AuInSn (R-3m) by MACE-MPA-0 (machine-learned potential) → ΔE<sub>f</sub> -0.20 eV per atom
Mg<sub>2</sub>HgZnS<sub>4</sub> (P3m1) by r²SCAN → ΔE<sub>f</sub> -1.12 eV per atom